* wurtzite-phase Al₀.₆₇Sc₀.₃₃N(0001) layer between two platinum (111) contacts held at the same potential, 8 cation planes thick, ordered alloy with zigzag chains of the rarer cation, fcc Pt strained to fit the film, abrupt single-domain model, with 1 N removed and 1 O added for each outermost cation at its top interface, polarized away from the top interface: r2SCAN+rVV10 (remark: not checked against measurements) polarisation perpendicular to the film for its central atomic structure at E = 0, relative to the h-BN-like layered phase 109.2 μC cm⁻², electric flux density at the center of the film 110.4 μC cm⁻², out-of-plane strain ε33 at the film's midplane (reference: bulk at the same in-plane lattice) 0.2 %, bulk value of the average out-of-plane cation–anion polar shift 0.50 Å
* ZrO₂(100) thin-film capacitor (tetragonal P42/nmc phase, Pt(110) electrodes, short-circuited), 8 cation planes thick, polar-phase lattice imposed, pseudocubic Miller indices, fourfold axis in the interface plane along the polar phase's long axis, fcc platinum strained to the film, atomically sharp single-domain model: r2SCAN+rVV10 (remark: not checked against measurements; the electrode is strained by up to 5.3%; an electrode reconstructed) polarization along the film normal for the mid-film structure at zero electric field, with respect to cubic fluorite 0.6 μC cm⁻², electric flux density at the center of the film 0.4 μC cm⁻², out-of-plane strain ε33 at the film's midplane (reference: bulk at the same in-plane lattice) 0.1 %